{"compound": "Hf-Pd-Al compound HfPd3Al2", "space_group": "No. 164", "system": "In_Pd center (next to 7 Al, 1 Hf and 6 Pd), 1 in every 18 substituted", "method": "DFT (r2SCAN)", "N(E) within ~0.4 eV of EF [states/eV per atom]": 0.439}
{"compound": "molybdenum aluminum sulfide Mo4AlS8", "space_group": "No. 119", "system": "(001) facet, d_slab = 14.5 Å", "method": "DFT (LDA)", "remark": "doubtful: it includes the strain energy of another functional's geometry", "surface energy [J m⁻²]": 0.7}
{"compound": "Ca4RhAg3", "space_group": "R-3m", "system": "(10-10) surface, 4.4 Å film", "method": "HSEsol", "calculated E_gap [eV]": 0.0}
{"compound": "NbMoSSe3", "space_group": "Pmm2", "method": "MS0", "N(E) within ~0.4 eV of EF [states/eV per atom]": 0.445}
{"compound": "Al6GaP4As3", "space_group": "No. 44", "method": "GW (G0W0@r2SCAN)", "calculated maximum gap around the Fermi energy [eV]": 1.840, "calculated energy separation between the highest filled and lowest empty states [eV]": 1.840}
{"compound": "Ta-V-Mn-Co compound Ta2VMn2Co", "space_group": "No. 63", "method": "PBEsol+DMFT", "largest screened d-shell local moment in the paramagnetic phase [μ_B]": 0.483, "largest instantaneous d-electron local moment [μ_B]": 2.039, "quasiparticle mass enhancement 1/Z": 1.343}
{"compound": "CuZr4C2N", "space_group": "No. 166", "system": "(11-20) facet, d_slab = 8.2 Å", "method": "DFT (PBEsol)", "electron work function [eV]": 3.1}
{"compound": "barium scandium tin oxide Ba3ScSn2O9", "space_group": "No. 164", "method": "DFT (r2SCAN)", "lattice parameter a [Å]": 5.869, "unit cell dimension c [Å]": 7.192}
{"compound": "PbFI", "space_group": "P4/nmm", "system": "sheet, 1 layer", "method": "r2SCAN+rVV10", "mean nearest-neighbour (NN) spacing [Å]": 2.817, "out-of-plane distance between the outermost atoms [Å]": 6.135, "lattice parameter a [Å]": 4.173}
{"compound": "Ta2WMoN4", "space_group": "P3m1", "system": "neutral W-on-Ta antisite (site 2 of 2), 32-atom cell", "method": "DFT (LDA)", "remark": "doubtful: the cells may differ in a second way, such as a distortion that only some of them made, so their differences needn't come from the stated change", "N(E) within ~0.4 eV of EF [states/eV per atom]": 0.297}
{"compound": "CaIrNiP2", "space_group": "I-4m2", "system": "(100) surface, 5.9 Å film", "method": "DFT (LDA)", "electron work function [eV]": 4.3}
{"compound": "yttrium gold silicide YAuSi", "space_group": "No. 187", "system": "(11-20) facet, d_slab = 8.5 Å", "method": "hybrid DFT (HSE06)", "N(E) within ~0.2 eV of EF [states/eV per atom]": 0.341}
{"compound": "fluorite-type Sn2Pt", "method": "hybrid DFT (HSE06)", "N(E) within ~0.4 eV of EF [states/eV per atom]": 0.278}
{"compound": "Pt-Au-Cu compound Pt4AuCu", "space_group": "No. 123", "method": "DFT (PBEsol)", "remark": "without LO-TO splitting", "highest phonon wavenumber at q = 0 (without LO–TO splitting) [cm^-1]": 233}
{"compound": "Pu-Ni-Sn compound Pu2Ni2Sn", "space_group": "No. 127", "system": "(100) facet, d_slab = 7.0 Å", "method": "HISS", "remark": "not the ground state", "net magnetic moment μ [μ_B/atom]": 2.1}
{"compound": "ordered Ta0.125Nb0.875", "space_group": "No. 139", "system": "V_Nb^0 center (site 3 of 3), 32-atom supercell", "method": "DFT (PBEsol)", "N(E) within ~0.4 eV of EF [states/eV per atom]": 1.344}
{"compound": "Lu-Co-Sn compound Lu4Co2Sn5", "space_group": "No. 12", "method": "HSEsol", "volume per atom [Å³/atom]": 21}
{"compound": "Pt-Pd compound Pt8Pd", "space_group": "No. 139", "system": "(110) facet, d_slab = 17.6 Å", "method": "r2SCAN+SOC", "electron work function [eV]": 5.7}
{"compound": "Ca-Pt-Pd-Al compound CaPtPdAl2", "space_group": "No. 129", "system": "Ca_i^0 center, 30-atom supercell, referenced to the pure elements", "method": "PET-MAD-S 1.6 (machine-learned potential)", "defect formation energy [eV]": 2.7}
{"compound": "Ag5Cu4", "space_group": "Fmmm", "system": "(010) surface, 6.1 Å film", "method": "DFT (PBEsol)", "electron work function [eV]": 4.6}
{"compound": "CuC4N2H4Cl2", "space_group": "No. 12", "system": "2D form, 1-layer", "method": "rVV10", "harmonic average of the effective mass of holes over crystal directions [m₀]": 1.746, "maximum local spin moment [μ_B]": 0.544}
{"compound": "Ta-Nb-Mo compound TaNb6Mo2", "space_group": "No. 12", "system": "(100) facet, d_slab = 19.5 Å", "method": "WC", "calculated E_gap [eV]": 0.0}
{"compound": "manganese cobalt germanide MnCoGe", "space_group": "No. 189", "system": "(10-10) facet, d_slab = 15.8 Å", "method": "DFT (r2SCAN)", "net magnetic moment μ [μ_B/atom]": 1.6}
{"compound": "Rb2NaCuF6", "space_group": "Fm-3m", "system": "Au substituting for Cu, 1 in 4", "method": "DFT (PBEsol)", "calculated maximum gap around the Fermi energy [eV]": 3.536, "calculated energy separation between the highest filled and lowest empty states [eV]": 0.000}
{"compound": "niobium selenide NbSe2", "space_group": "No. 187", "system": "Ti_Nb center (site 3 of 3), 1 in every 12 substituted", "method": "SOGGA", "N(E) within ~0.4 eV of EF [states/eV per atom]": 0.731, "spin polarization near EF [%]": 1.96, "maximum local spin moment [μ_B]": 0.319}
{"compound": "calcium silver tin silicide Ca3Ag6Sn5Si", "space_group": "No. 42", "method": "hybrid DFT (HSE06)", "calculated E_gap [eV]": 0.0}
{"compound": "BaCoO2", "space_group": "P3121", "system": "(10-10) surface, 6.6 Å film", "method": "hybrid DFT (HSE06)", "mean nearest-neighbour (NN) spacing [Å]": 2.040, "distance between the top and bottom atomic planes of the slab [Å]": 6.049, "separation of the closest pair of atoms [Å]": 1.774}
{"compound": "In4CdAs4Se", "space_group": "No. 160", "system": "(11-20) facet, d_slab = 4.3 Å", "method": "DFT (r2SCAN)", "calculated E_gap [eV]": 1.9}
{"compound": "silver lead bromide Ag2PbBr4", "space_group": "No. 12", "system": "(110) facet, d_slab = 4.2 Å", "method": "SG4", "electron affinity [eV]": 4.4}
{"compound": "PtSbAs", "space_group": "No. 198", "method": "sX-LDA", "calculated E_gap [eV]": 0.0}
{"compound": "Ta-V-Sn compound Ta3V4Sn", "space_group": "No. 123", "system": "Sn_V^0 center, 32-atom supercell", "method": "hybrid DFT (HSE06)", "N(E) within ~0.4 eV of EF [states/eV per atom]": 0.737}
{"compound": "ordered AlP0.4As0.4Sb0.2", "space_group": "No. 160", "system": "(11-20) facet, d_slab = 6.0 Å", "method": "DFT (LDA)", "electron affinity [eV]": 5.1}